r2SCAN predicts that the point defect Sr_Si in 4H-silicon carbide (at the 2a Wyckoff position with 4 C nearest neighbours, average distance 1.88 Å) has a Sr–C nearest-neighbour bond length for charge +2 of 2.34 angstrom, a Sr off-site displacement, q = +2 of 0.04 angstrom, a Sr–C nearest-neighbour bond length for charge +1 of 2.32 angstrom, a Sr off-site displacement, q = +1 of 0.05 angstrom, a Sr–C nearest-neighbour bond length for charge 0 of 2.31 angstrom and a Sr off-site displacement, q = 0 of 0.17 angstrom.